We ran optB86b-vdW on InCuRhMg (Pmmm) and found that its density of states within about 0.2 eV of the Fermi level is 0.467 states/eV per atom and its mean Fermi velocity is 5.825 10⁵ m/s.
When SnCuAg (Cc) (in the unit cell of AgCuAl) is calculated with DFT (r2SCAN), the density of states within about 0.2 eV of the Fermi level is 0.242 states/eV per atom.
When ordered Ga0.75Al0.25P0.5Sb0.5 (P3m1) is calculated with hybrid DFT (HSE06), the density of states within about 0.2 eV of the Fermi level is 0.016 states/eV per atom.
As measured, Pt3V (phase not stated) has an ordered moment of 1 μB (for V, 1.7 K, atomically ordered). When Pt3V (Pm-3m) is calculated with r2SCAN+SOC, the density of states within about 0.2 eV of the Fermi level is 0.934 states/eV per atom, the largest spin moment on one atom is 1.678 μB and the largest orbital moment on one atom, in size is 0.046 μB.
When SnZnPb2Te4 (P4mm) is calculated with hybrid DFT (HSE06), the density of states within about 0.2 eV of the Fermi level is 0.056 states/eV per atom.
When Zr6C2O (P-31m) is calculated with DFT (r2SCAN), the density of states within about 0.2 eV of the Fermi level is 0.878 states/eV per atom.
We ran DFT (PBEsol) on CuY (P63/mmc) (in the unit cell of YPt) and found that its density of states within about 0.2 eV of the Fermi level is 1.564 states/eV per atom, its mean Fermi velocity is 2.252 10⁵ m/s and its largest spin moment on one atom is 0.000 μB.
When MoP2 (Cmc21) (+2% biaxial strain in the (100) plane, other dimensions held) is calculated with r2SCAN+rVV10, the density of states within about 0.2 eV of the Fermi level is 0.157 states/eV per atom, the energy relative to the unstrained cell is 16.39 meV/atom and the mean in-plane stress, positive in tension is 8.574 GPa.
We ran LAK on Pd3V (Pm-3m) (+0.75% [111] uniaxial strain) (remark: not the ground state) and found that its density of states within about 0.2 eV of the Fermi level is 1.219 states/eV per atom, its mean Fermi velocity is 2.566 10⁵ m/s, its spin polarisation near the Fermi level is 76.83 % and its largest spin moment on one atom is 1.764 μB.
When CuLaAs (P63/mmc) is calculated with HISS, the density of states within about 0.2 eV of the Fermi level is 0.668 states/eV per atom, the shear modulus (Hill average) is 61.72 GPa, the Young's modulus (Hill average) is 151.4 GPa, the elastic constant C11 is 192.3 GPa, the elastic constant C12 is 57.02 GPa and the elastic constant C13 is 51.48 GPa.
We ran MS-B86bl on WGe (P213) (-4.5% [111] uniaxial strain) and found that its density of states within about 0.2 eV of the Fermi level is 0.601 states/eV per atom.
When SnGePAs (R3m) is calculated with DFT (r2SCAN), the density of states within about 0.2 eV of the Fermi level is 0.351 states/eV per atom, the mean Fermi velocity is 7.773 10⁵ m/s, the Drude plasma energy (mean over directions) is 5.016 eV, the Drude plasma energy (in the basal plane) is 5.851 eV, the Drude plasma energy (along c) is 2.647 eV and the resistivity times mean free path, ρλ (mean over directions) is 17.19 10⁻¹⁶ Ω m².
When Al2In3N3As2 (R3m) (pressurized to 1.5 GPa) is calculated with DFT (r2SCAN), the density of states within about 0.2 eV of the Fermi level is 0.117 states/eV per atom.
When rutile-type ruthenium(IV) oxide (-1.5% isotropic strain within the (001) plane) is calculated with DFT (r2SCAN), the density of states within about 0.2 eV of the Fermi level is 0.482 states/eV per atom, the energy relative to the unstrained cell is 6.724 meV/atom and the mean in-plane stress, positive in tension is -7.108 GPa.
We ran DFT (PBEsol) on InWV2 (P4/mmm) and found that its density of states within about 0.2 eV of the Fermi level is 0.985 states/eV per atom, its mean Fermi velocity is 2.307 10⁵ m/s, its shear modulus (Hill average) is 82.73 GPa, its Young's modulus (Hill average) is 214.0 GPa, its elastic constant C11 is 266.3 GPa and its elastic constant C12 is 133.6 GPa.
We ran DFT (r2SCAN) on Zr2CAs (R3m) and found that its density of states within about 0.2 eV of the Fermi level is 0.543 states/eV per atom, its mean Fermi velocity is 3.714 10⁵ m/s, its Drude plasma energy (mean over directions) is 3.619 eV, its Drude plasma energy (in the basal plane) is 4.012 eV, its Drude plasma energy (along c) is 2.664 eV and its resistivity times mean free path, ρλ (mean over directions) is 15.43 10⁻¹⁶ Ω m².
When Mo2CSi (Pmn21) is calculated with BLYP, the density of states within about 0.2 eV of the Fermi level is 0.590 states/eV per atom.
We ran revTPSS on MoGe (P4/nmm) and found that its density of states within about 0.2 eV of the Fermi level is 0.302 states/eV per atom and its mean Fermi velocity is 4.613 10⁵ m/s.
When In2ZnCu (P63/mmc) (in the unit cell of IrZnIn2) is calculated with optB88-vdW (remark: doubtful), the density of states within about 0.2 eV of the Fermi level is 0.288 states/eV per atom.
When CaLaYAg (P4mm) is calculated with DFT (PBEsol), the density of states within about 0.2 eV of the Fermi level is 1.243 states/eV per atom, the shear modulus (Hill average) is 15.77 GPa, the Young's modulus (Hill average) is 41.00 GPa, the elastic constant C11 is 62.24 GPa, the elastic constant C12 is 18.17 GPa and the elastic constant C13 is 29.72 GPa.
When Co2Zn2Ge (P-3m1) is calculated with DFT (PBEsol), the density of states within about 0.2 eV of the Fermi level is 0.615 states/eV per atom, the shear modulus (Hill average) is 62.26 GPa, the Young's modulus (Hill average) is 164.2 GPa, the elastic constant C11 is 256.4 GPa, the elastic constant C12 is 131.7 GPa and the elastic constant C13 is 76.58 GPa.
We ran WC on Sn2MoSc3N2 (P3m1) and found that its density of states within about 0.2 eV of the Fermi level is 0.351 states/eV per atom.
When Zn2NiCu (P4/mmm) is calculated with SOGGA, the density of states within about 0.2 eV of the Fermi level is 0.430 states/eV per atom and the mean Fermi velocity is 6.442 10⁵ m/s.
When Nb2MgB6 (P6/mmm) is calculated with vdW-DF3-opt1, the density of states within about 0.2 eV of the Fermi level is 0.164 states/eV per atom.
When Pd2ScMg2 (C2/m) is calculated with DFT (r2SCAN), the density of states within about 0.2 eV of the Fermi level is 0.461 states/eV per atom.
We ran DFT (r2SCAN) on CuPdCa2P2 (P-6m2) and found that its density of states within about 0.2 eV of the Fermi level is 0.199 states/eV per atom, its Drude plasma energy (mean over directions) is 3.967 eV, its Drude plasma energy (in the basal plane) is 4.859 eV, its Drude plasma energy (along c) is 0.105 eV, its resistivity times mean free path, ρλ (mean over directions) is 26.15 10⁻¹⁶ Ω m² and its resistivity times mean free path, ρλ (in the basal plane) is 17.44 10⁻¹⁶ Ω m².
We ran BEEF-vdW on AgRh2La2 (P2/m) (-2.4% isotropic strain within the (001) plane) and found that its density of states within about 0.2 eV of the Fermi level is 0.567 states/eV per atom.
When Lu3MgO (Pm-3m) is calculated with hybrid DFT (HSE06), the density of states within about 0.2 eV of the Fermi level is 0.448 states/eV per atom.
We ran DFT (PBEsol) on Bi2Hf3 (R-3m) and found that its density of states within about 0.2 eV of the Fermi level is 0.552 states/eV per atom, its shear modulus (Hill average) is 41.62 GPa, its Young's modulus (Hill average) is 107.5 GPa, its elastic constant C11 is 142.2 GPa, its elastic constant C12 is 54.56 GPa and its elastic constant C13 is 57.62 GPa.
When AuTi3 (P4/mmm) (-1% isotropic strain within the (001) plane) is calculated with HSE12s, the density of states within about 0.2 eV of the Fermi level is 0.609 states/eV per atom, the mean Fermi velocity is 2.778 10⁵ m/s, the energy relative to the unstrained cell is 2.402 meV/atom and the mean in-plane stress, positive in tension is -2.247 GPa.
When W5TiTa4 (P4/mmm) is calculated with r2SCAN+SOC, the density of states within about 0.2 eV of the Fermi level is 0.924 states/eV per atom.
We ran DFT (LDA) on Rh4YP3 (P4/mmm) (in the unit cell of CaRh4P3) and found that its density of states within about 0.2 eV of the Fermi level is 0.440 states/eV per atom.